Simulation summary

Calculations on vacancy-assisted Ru migration in TiSi in Pnma, #62 (on the Ti site, paired with a V_Ti, axes b < c < a) with optB86b-vdW on r²SCAN geometries (remark: not checked against measurements; activation energies built on it missed their lab check) yield an energy barrier for migration parallel to [010] of 3.20 eV, an upper limit on the migration energy for diffusion in all three dimensions of 3.66 eV and a peak energy of the highest impurity–vacancy exchange step, measured from the most strongly bound impurity–vacancy pair of 2.64 eV.
Calculations on the reaction O-Mn(C5H5)* + H2O → O-Mn(OH)* + CpH (co-reactant's ligand exchange; following O-H* + MnCp2 → O-Mn(C5H5)* + CpH; the grafted Mn is bonded to one O and one OH of the surface) on hydroxylated α-cristobalite SiO2(101) with 4.9 single silanols per nm² (periodic surface cell, 1.63 nm²) with rev-vdW-DF2//r²SCAN+rVV10 (remark: not checked against measurements; the reference surface isn't in its lowest form; the reference surface relaxed to a lower form) yield an adsorption energy of the reactant before it reacts (negative values mean binding) of -0.68 eV, a reaction energy after desorption of the gaseous product, relative to the separated reactants of 0.07 eV, an energy of the adsorbed products relative to the separated reactants, before desorption of -0.66 eV and a desorption energy of the gaseous product of 0.73 eV.
With RPBE ΔSCF on r²SCAN+rVV10 geometries, we obtain for a C atom (in C3H9Si; bonded to 3 H and Si) of the adsorbed product of the step SiMe3(NMe2) → SiMe3* + NMe2* on bare Ru(0001) slab (θ = 0.99 nm⁻²) (remark: not checked against measurements; the product may have lower forms) a core-level C 1s binding-energy shift (relative to C bonded to 3 H and Si in gaseous SiMe3(NMe2), after adding the adsorbate-free surface's work function) of -1.04 eV.
With LAK on r²SCAN geometries, we obtain for AlP (F-43m) with Te on 6.25% of the P sites (1.5×10²¹ cm⁻³) (periodic array of neutral dopants, at the undoped r2SCAN lattice, no spin-orbit coupling) (remark: the same calculation in HSE06 missed its lab check) an optical effective mass m*_opt from rigidly filling the undoped host's conduction band with as many electrons of 0.484 m₀ and a bare plasma energy for the same number of electrons in the rigid bands of the undoped host of 2.08 eV.